DFT results

Task: estimate the r2SCAN result for strontium zinc selenide (SrZnSe₂) (Pnma, #62).
Answer: ρ 4.97 g cm⁻³, energy above the lowest-energy combination of other phases 85 meV atom⁻¹ and energy of cohesion 3.61 eV per atom

Q: What does r2SCANh give for Mg8Cd15Zn8PtO32 (C2/m)?
A: The formation energy per atom is -1.7 eV per atom.

Task: estimate the HSE06 result for Sr3Ga2Ge4O14 (P321).
Answer: calculated band-gap energy 4.5 eV

Task: estimate the r2SCAN result for cerium yttrium nitride (CeYN₂) (R3̄m, #166).
Answer: cell volume per atom 16 Å^3/atom